Calculated properties

When an interstitial Zn atom in aluminum antimonide is calculated with r2SCAN+rVV10 with HSE06 band edges (remark: a lower state may be missing), the zero-phonon line for electron capture in charge state +1 is 1.15 eV, the structural relaxation energy after a defect of charge +1 captures an electron is 0.09 eV and the free-to-bound emission linewidth at room temperature (electron capture in charge state +1) is 0.16 eV.